* hafnium copper silicide Hf$_2$CuSi$_4$ [Cmcm, no. 63], (001) slab, 5.5 Å thick layer: r²SCAN (remark: doubtful: it includes the strain energy of another functional's geometry) surface energy 1.98 J/m2
* Fe$_5$PtPd$_4$ intermetallic [P4/mmm, no. 123], (101) slab, 10.6 Å thick layer: r²SCAN surface energy 1.96 J/m2
* Nb$_5$Ir$_4$Pd intermetallic [P4/mmm, no. 123], (110) slab, 8.0 Å thick layer: SevenNet-0 (machine-learned potential) surface energy 1.85 J/m2
* Ni$_2$AgCuIn$_2$ intermetallic [P3m1, no. 156], (11$\bar{2}$0) slab, 6.5 Å thick layer: LDA surface energy 1.40 J/m2
* Mn$_2$Co$_3$Al intermetallic [Cmmm, no. 65], (010) slab, 5.9 Å thick layer: PET-OMat-S (machine-learned potential) surface energy 2.63 J/m2
* nickel metavanadate (NiV$_2$O$_6$) [C2/c, no. 15], (001) slab, 5.3 Å thick layer: r2SCAN+rVV10 (remark: doubtful: it includes the strain energy of another functional's geometry) surface energy 0.88 J/m2
* uranium ruthenium boride URuB$_4$ [Cmmm, no. 65], (010) slab, 9.3 Å thick layer: SevenNet-0 (machine-learned potential) surface energy 1.92 J/m2
* TaIrZn$_2$ intermetallic [F$\bar{4}$3m, no. 216], (110) slab, 8.7 Å thick layer: PET-MAD-S 1.6+D3(BJ) (machine-learned potential) surface energy 2.03 J/m2
* tristrontium dibismuthide (Sr$_3$Bi$_2$) [P$\bar{3}$m1, no. 164], (11$\bar{2}$0) slab, 8.4 Å thick layer: r2SCAN+SOC (remark: doubtful: it includes the strain energy of another functional's geometry) surface energy 0.53 J/m2
* Ca3Zn2Ge4 [C2/m], (010) surface, 4.2 Å film: HISS (remark: doubtful: it includes the strain energy of another functional's geometry) surface energy 0.92 J/m2
* lanthanum aluminum germanide La$_8$Al$_2$Ge [C2/m, no. 12], (001) slab, 13.4 Å thick layer: HSEsol (remark: doubtful: it includes the strain energy of another functional's geometry) surface energy 0.94 J/m2
* BaMgAu$_2$Ga intermetallic [I$\bar{4}$m2, no. 119], (100) slab, 6.6 Å thick layer: vdW-DF-C09 (remark: doubtful: it includes the strain energy of another functional's geometry) surface energy 1.09 J/m2
* Ca3PtAl3Sn2 [P-62m], (10-10) surface, 6.3 Å film: HISS+SOC (remark: doubtful: it includes the strain energy of another functional's geometry) surface energy 0.97 J/m2
* MgHg$_4$STe$_4$(100) surface [I$\bar{4}$m2, no. 119], 9.1 Å thick layer: HSE surface energy 0.15 J/m2
* AgCu intermetallic [P4/mmm, no. 123], (110) slab, 4.1 Å thick layer: r2SCAN+D4 surface energy 1.48 J/m2
* Cu$_2$HgSiS$_3$Se(010) surface [Cm, no. 8], 7.8 Å thick layer: r2SCAN+D3(BJ) surface energy 0.66 J/m2
* CuClI(100) surface [P$\bar{1}$, no. 2], 12.0 Å thick layer: GGA-PBEsol surface energy 0.24 J/m2
* zirconium palladium germanide ZrPdGe [P2$_1$/m, no. 11], (010) slab, 5.9 Å thick layer: GGA-PBEsol surface energy 2.18 J/m2
* MgRhIn2 [Cmcm], (001) surface, 8.4 Å film: HSE (remark: doubtful: it includes the strain energy of another functional's geometry) surface energy 1.01 J/m2
* scandium titanium tin nitride Sc$_2$Ti$_2$Sn$_2$N [I4/mmm, no. 139], (001) slab, 22.1 Å thick layer: r²SCAN surface energy 0.73 J/m2
* Mg$_5$Zn$_4$Al$_4$ intermetallic [I4/m, no. 87], (101) slab, 3.8 Å thick layer: PBEsol+D3(BJ) (remark: doubtful: it includes the strain energy of another functional's geometry) surface energy 1.32 J/m2
* CuSn$_4$ intermetallic [P4/nbm, no. 125], (100) slab, 6.3 Å thick layer: r²SCAN surface energy 0.29 J/m2
* GaAl$_2$PSb$_2$(010) surface [Cm, no. 8], 8.4 Å thick layer: r2SCAN+D3(BJ)-ATM surface energy 0.77 J/m2
* PdHg intermetallic [P2$_1$3, no. 198], (001) slab, 10.4 Å thick layer: GGA-PBEsol surface energy 0.91 J/m2
* IrRh$_3$ intermetallic [Pm$\bar{3}$m, no. 221], (111) slab, 10.9 Å thick layer: mBEEF (remark: doubtful: it includes the strain energy of another functional's geometry) surface energy 2.19 J/m2
* vanadium tungsten silicide VW$_2$Si$_6$ [C222, no. 21], (001) slab, 19.3 Å thick layer: optB88-vdW (remark: doubtful: it includes the strain energy of another functional's geometry) surface energy 2.16 J/m2
* thallium hafnium selenide Tl$_2$HfSe$_3$ [P2$_1$/m, no. 11], (010) slab, 5.9 Å thick layer: LDA (remark: doubtful: it includes the strain energy of another functional's geometry) surface energy 0.57 J/m2
* magnesium cadmium zinc sulfide MgCd$_2$Zn$_2$S$_5$ [Imm2, no. 44], (010) slab, 7.9 Å thick layer: r²SCAN surface energy 0.52 J/m2
* La$_3$CSb(10$\bar{1}$0) surface [P6$_3$/mmc, no. 194], 6.0 Å thick layer: HSE (remark: doubtful: it includes the strain energy of another functional's geometry) surface energy 0.54 J/m2
* scandium hafnium nitride Sc$_5$HfN$_4$ [C2/m, no. 12], (100) slab, 6.7 Å thick layer: GGA-PBEsol surface energy 1.26 J/m2
* Cs2Pd3S4 [Fmmm], (110) surface, 5.4 Å film: r2SCAN+rVV10+SOC (remark: doubtful: it includes the strain energy of another functional's geometry) surface energy 0.81 J/m2
* palladium telluride Pd$_3$Te$_2$ [Cmcm, no. 63], (110) slab, 7.4 Å thick layer: GGA-PBEsol surface energy 0.79 J/m2